Computed values

At the HSE06 level, a two-dimensional (2D) nanosheet of SnS₂ shows an electron affinity of 5.2 eV.
At the r2SCAN level, a two-dimensional (2D) nanosheet of PbSe shows an electron affinity of 2.9 eV.